Simulation summary

According to PET-OMat-S (machine-learned potential), Cr1 Ni6 Pt1 (P4/mmm, tetragonal) has a ΔH_f of 0.0 eV atom⁻¹.

According to MGGAC, Ba1 S4 Zr1 (C2/c, monoclinic) has a calculated bandgap energy of 2.4 eV.

According to HSE06+D3, C36H30S6 (P-1, triclinic) has an average volume per atom of 11 Å^3/atom.

At the DFT (r2SCAN) level, Bi1 Eu2 Sb2 (Immm, orthorhombic) shows a mean density of states in a window of roughly ±0.2 eV centred on E_F of 1.346 states/eV per atom, a spin polarization P close to the Fermi level of 77.58 % and a largest single-site spin moment (m_max) of 6.472 Bohr magnetons.

At the DFT (PBEsol) level, Au1 Ge1 Sb1 (F-43m, cubic) (+1% uniaxial strain along [110]) shows an average volume per atom of 23 Å^3/atom.

At the DFT (PBEsol) level, Ga3BN2P2 (P3m1) (at 9 GPa) shows an average volume per atom of 13 Å^3/atom.

At the LAK level, Co2 Mg1 (Fd-3m, cubic) (remark: doubtful: it includes the strain energy of another functional's geometry) shows a ΔH_f of 0.0 eV atom⁻¹.

According to SevenNet-0 (machine-learned potential), Au3 Ta1 (Pmmn, orthorhombic) has a ΔH_f of -0.1 eV atom⁻¹.